At the r²SCAN level, MgAuAs (space group P63mc) shows a volume of 20 Å³/atom.

According to GGA-PBE, Dy3IrAl3Si2 (space group P-62m) has a volume of 19 Å³/atom.

According to r²SCAN, BaSrGa4H4 (space group P-3m1) has a volume of 17 Å³/atom.

According to r²SCAN, Sr4Ni2V2O11 (space group R32) has a volume of 13 Å³/atom.